DFT results

When B32 ZnLi is calculated with r²SCAN, the formation enthalpy is -0.21 eV atom⁻¹.

When CuGe3Si (P-3m1, #164) is calculated with SCAN, the formation enthalpy is 0.01 eV atom⁻¹.

When Ag9Ba (P-31m, #162) is calculated with r²SCAN, the formation enthalpy is -0.01 eV atom⁻¹.

We ran r²SCAN on AlBa2LiSi2 (Ibam, #72) and found that its formation enthalpy is -0.48 eV atom⁻¹.

When WAlB (tungsten aluminum boride) (Cmcm, #63) is calculated with PBEsol, the formation enthalpy is -0.34 eV atom⁻¹.

Experimentally, ZnSiAs2 (I-42d) has a formation enthalpy of -92.9 kJ/mol. When ZnSiAs2 (zinc silicon arsenide) (P-4m2, #115) is calculated with r2SCAN+rVV10, the formation enthalpy is -0.22 eV atom⁻¹.

When K2AgAuS2 (C2/m) is calculated with r2SCANh, the formation enthalpy is -0.83 eV atom⁻¹.

We ran r²SCAN on Ta5C4 (I4/m, #87) and found that its formation enthalpy is -0.69 eV atom⁻¹.

When Sc6YSe8 (Fm-3m, #225) is calculated with PBEsol, the formation enthalpy is -1.76 eV atom⁻¹.

When GaRbSi7Te12 (P1, #1) is calculated with PBEsol, the formation enthalpy is -0.12 eV atom⁻¹.

We ran HSE06+D3 on PbSb3OSe3SF (C2/m, #12) and found that its formation enthalpy is -0.78 eV atom⁻¹.

When CuPdMg4 (I422, #97) is calculated with r²SCAN, the formation enthalpy is -0.31 eV atom⁻¹.

We ran r2SCAN+D4 on PNS (P212121, #19) and found that its formation enthalpy is -0.24 eV atom⁻¹.

As measured, PbTe (NaCl type (B1), Fm-3m) has a formation enthalpy of -70.2 kJ/mol (298 K). When PbTe (P63/mmc) is calculated with r2SCAN+rVV10, the formation enthalpy is -0.48 eV atom⁻¹.

When Sc3C4 (I4/m, #87) is calculated with PBEsol, the formation enthalpy is -0.44 eV atom⁻¹.

We ran r²SCAN on LiCu (Pm-3m) and found that its formation enthalpy is 0.09 eV atom⁻¹.

We ran r²SCAN on Be4TeO7 (P63mc, #186) and found that its formation enthalpy is -2.36 eV atom⁻¹.

We ran r2SCAN+rVV10 on SrBeC2N4 (Pnma, #62) and found that its formation enthalpy is -0.79 eV atom⁻¹.

We ran r²SCAN on Zr4ScC4O (I4/m, #87) and found that its formation enthalpy is -1.46 eV atom⁻¹.

We ran r2SCAN+rVV10 on Ag3NOF8 (P4/n, #85) and found that its formation enthalpy is -1.12 eV atom⁻¹.

When LiAl5S8 (Pmma) is calculated with r²SCAN, the formation enthalpy is -1.31 eV atom⁻¹.

When MoLa3O6 (R-3, #148) is calculated with r2SCAN+U, the formation enthalpy is -3.32 eV atom⁻¹.

We ran r²SCAN on Mn4Zn3GeN8 (R3m, #160) and found that its formation enthalpy is -0.25 eV atom⁻¹.

When BeZn3Se4 (I-42m, #121) is calculated with r2SCAN+rVV10, the formation enthalpy is -0.85 eV atom⁻¹.

We ran rev-vdW-DF2 on PbTl4O3 (Cm, #8) and found that its formation enthalpy is -0.74 eV atom⁻¹.

When V6CoAl (Pm-3) is calculated with r²SCAN, the formation enthalpy is -0.16 eV atom⁻¹.

We ran r²SCAN on InCdAu (R-3m, #166) and found that its formation enthalpy is -0.27 eV atom⁻¹.

When Th2CBr2 (R-3m) is calculated with r2SCAN+rVV10, the formation enthalpy is -1.39 eV atom⁻¹.

When MgAuAl (I4mm) (no spin) is calculated with r²SCAN, the formation enthalpy is -0.33 eV atom⁻¹.

When Tc2Y (P41212, #92) is calculated with r²SCAN, the formation enthalpy is -0.14 eV atom⁻¹.

We ran rev-vdW-DF2 on SnNH3ICl (P-1, #2) and found that its formation enthalpy is -0.59 eV atom⁻¹.

We ran r²SCAN on HfLuN2 (P4/nmm, #129) (no spin) and found that its formation enthalpy is -1.99 eV atom⁻¹.